Calculated properties

At the r2SCAN meta-GGA level, a Zn atom (bonded to 4 O; 3.26 Å from the defect) at an O vacancy holding two H (charge 0; as two H on metals; the missing O was bonded to 4 Zn; nearest metals Zn at 1.6 Å, Zn at 2.1 Å, Zn at 2.1 Å, Zn at 2.7 Å and Zn at 3.5 Å) in amorphous gallium zinc oxide with an atomic Ga:Zn ratio of 1:5 (remark: such values missed their lab check; a learned potential made the glass; includes a lasting rearrangement of the glass; the sign means little, as η is near 1) shows an electric quadrupole interaction constant C_Q(⁶⁷Zn) of -12.5 MHz and a quadrupole asymmetry parameter η of 0.99. At the HSE06 on r2SCAN geometries level, a Zn atom (bonded to 5 O; 3.38 Å from the defect) at an O vacancy holding one H (charge -1; as H on metal; the missing O was bonded to 2 In and 2 Zn; nearest metals Zn at 1.7 Å, In at 1.8 Å, Zn at 2.0 Å, In at 2.4 Å and In at 3.5 Å) in amorphous In-Ga-Zn oxide (In:Ga:Zn = 2:1:3) (remark: such values missed their lab check; a learned potential made the glass; it may ionize in a larger cell; metals trap two of the electrons, and in HSE06 such forms are almost never as stable as charge +1) shows an electric quadrupole interaction constant C_Q(⁶⁷Zn) of -16.3 MHz. At the LAK on r2SCAN geometries level, a Zn atom (bonded to 4 O; 3.96 Å from the defect) at an O vacancy (charge 0; the missing O was bonded to 2 Ga and 2 Zn; nearest metals Ga at 1.2 Å, Ga at 1.6 Å, Zn at 2.4 Å, Zn at 2.4 Å and Zn at 3.4 Å) in amorphous gallium zinc oxide with an atomic Ga:Zn ratio of 1:1 (remark: such values missed their lab check; a learned potential made the glass) shows an electric quadrupole interaction constant C_Q(⁶⁷Zn) of 29.5 MHz. At the r2SCAN meta-GGA level, a Zn atom (bonded to 4 O at 1.96 to 2.04 Å) (the lower in coupling of 2 such) in amorphous In-Zn oxide (In:Zn = 1:5) (defect-free, quenched sample 6) (remark: such values missed their lab check; a learned potential made the glass; the sign means little, as η is near 1) shows an electric quadrupole interaction constant C_Q(⁶⁷Zn) of 14.7 MHz and a quadrupole asymmetry parameter η of 0.90. According to r2SCAN meta-GGA, a Zn atom (bonded to 4 O at 1.87 to 2.07 Å) in amorphous gallium zinc oxide with an atomic Ga:Zn ratio of 1:2 (defect-free, quenched sample 7) (remark: such values missed their lab check; a learned potential made the glass; the sign means little, as η is near 1) has an electric quadrupole interaction constant C_Q(⁶⁷Zn) of 20.1 MHz and a quadrupole asymmetry parameter η of 0.96. At the LAK on r2SCAN geometries level, a Zn atom (bonded to 5 O; to 4 O without the defect; 2.23 Å from the defect) at interstitial H (charge -1; as a hydroxyl; nearest metals Zn at 2.2 Å, Zn at 2.4 Å, Zn at 2.5 Å, In at 2.7 Å and In at 2.7 Å) in amorphous indium zinc oxide with an atomic In:Zn ratio of 1:2 (remark: such values missed their lab check; a learned potential made the glass; metals trap two of the electrons, and in HSE06 such forms are almost never as stable as charge +1; includes a lasting rearrangement of the glass) shows an electric quadrupole interaction constant C_Q(⁶⁷Zn) of 21.0 MHz.